Simulation summary

Task: estimate the PBEsol result for Ag3NO4 [P-43n].
Answer: mean atomic volume 12.2 A^3/atom